{"compound": "rhombohedral NaMo6Se8", "space_group": "R-3, no. 148", "method": "GGA-PBEsol", "formation energy [eV/atom]": -0.6}
{"compound": "orthorhombic Re3SnAs3P3", "space_group": "Fmm2, no. 42", "method": "r²SCAN+rVV10", "density [g/cm³]": 10.17, "energy above competing phases [meV/atom]": 65, "cohesive energy [eV/atom]": 4.94}
{"compound": "cubic La3TlO", "space_group": "Pm-3m, no. 221", "method": "PBEsol with the coupling to phonons", "Sommerfeld coefficient γ [mJ/(mol K²)]": 9.48}
{"compound": "monoclinic AgSbP2Se6", "space_group": "P2_1, no. 4", "method": "r²SCAN", "remark": "without LO-TO splitting", "highest zone-center phonon frequency [cm-1]": 478}
{"compound": "hexagonal WNiP2", "space_group": "P6_3/mmc, no. 194", "method": "r²SCAN", "phonon-limited resistivity at 300 K along the best direction in r2SCAN [μΩ cm]": 21.33, "ratio of the highest to the lowest resistivity by direction in r2SCAN": 1.08, "phonon-limited resistivity at 77 K by Ziman's formula in r2SCAN [μΩ cm]": 3.27, "rise of the phonon-limited resistivity with temperature at 300 K in r2SCAN [% per K]": 0.38, "Drude lifetime of the electrons at 300 K in r2SCAN [fs]": 17.8, "plasma energy in r2SCAN [eV]": 3.49}
{"compound": "orthorhombic RuCu2Ga3", "space_group": "Cmmm, no. 65", "method": "GGA-PBE", "density [g/cm³]": 7.44, "energy above competing phases [meV/atom]": 75, "cohesive energy [eV/atom]": 3.79, "states at Fermi level [per eV per atom]": 0.37}
{"compound": "LuZnPO", "space_group": "R-3m", "method": "r²SCAN", "volume [Å³/atom]": 16}
{"compound": "tetragonal KAgO", "space_group": "I4/mmm, no. 139", "system": "temperature: 300", "method": "Boltzmann equation in PET-MAD, on a structure that the potential relaxed and DFT didn't", "share of the lattice thermal conductivity that is tunnelling between modes at 300 K by the Boltzmann equation in a learned potential [%]": 6, "share of the heat-carrying phonons' scattering that is by four-phonon collisions at 300 K by the Boltzmann equation in a learned potential [%]": 9, "free path beyond which half of the heat is carried at 300 K by the Boltzmann equation in a learned potential [nm]": 22.4}
{"compound": "Na3NiGe3", "space_group": "Cmcm", "method": "a sum over the Fermi surface (r²SCAN on LDA's structure, without spin-orbit coupling)", "mean plasma frequency [eV]": 2.79, "lowest plasma frequency of any direction [eV]": 0.79, "highest plasma frequency of any direction [eV]": 4.65, "root-mean-square Fermi velocity [10⁵ m/s]": 5.41, "resistivity times mean free path [10⁻¹⁶ Ω m²]": 35.6, "resistivity times mean free path, along the best axis [10⁻¹⁶ Ω m²]": 12.9}
{"compound": "cubic NaPb3", "space_group": "Pm-3m, no. 221", "method": "r²SCAN", "share of sunlight that a flat surface absorbs [%]": 19, "plasmonic quality −ε1/ε2 at 555 nm": 1.77, "reflectance at 555 nm [%]": 85, "transmittance of daylight through a film 10 nm thick [%]": 21, "contrast of the reflectance between polarisations at 555 nm [points]": 0}
{"compound": "cubic ScIr3B", "space_group": "Pm-3m, no. 221", "method": "phonons alone in PBEsol, at 300 K", "mean free path of electrons at 300 K [nm]": 5.8}
{"compound": "orthorhombic Li3Ba2BiTe3", "space_group": "Pmm2, no. 25", "method": "r²SCAN+rVV10", "width of the clear window above the lowest plasmon [eV]": 0.00, "width of the hyperbolic range of photon energy [eV]": 1.47, "chroma C*": 14, "lightness L*": 48, "redness a*": 13, "yellowness b*": -5}